| Compound | Theory | Segregation energy from the bulk [eV] | Shift of the electron barrier [eV] |
|---|---|---|---|
| Si0.5Ge0.5/amorphous Ti0.50(Si,Ge)0.50 interface (sample 12) with As in place of Si at site 2 of layer 2 (neighboring atoms: 2 Ge and 2 Si) | HSE06 + spin-orbit coupling | -0.82 | -0.660 |
| Si0.5Ge0.5/amorphous Ti0.62(Si,Ge)0.38 interface (sample 2) with P in place of Si at site 1 of layer 3 (neighboring atoms: 1 Ge and 3 Si) | r2SCAN (VASP, unrelaxed, cells: 2) | -0.71 | -0.502 |
| Sn for Si in plane 4 (site 1, with 1 Ge and 3 Si as neighbours) at a contact of amorphous Ti0.33(Si,Ge)0.67 on Si0.5Ge0.5, sample 4 | HSE06 + spin-orbit coupling | 0.02 | 0.016 |
| arsenic incorporated in the film on the silicon site surrounded by 6 titanium and 2 silicon atoms (site 8) in sample 1 of silicon contacted with amorphous Ti0.62Si0.38 | r2SCAN (our DFT code, unrelaxed, k points: 2) | -0.63 | -0.05 |